DFT results

Task: estimate the PBEsol result for Ni2MoHfSi8 in P2/m.
Answer: mean Hf–neighbor distance (8 nearest neighbors) 2.669 Å and mean Mo–neighbor distance (8 nearest neighbors) 2.632 Å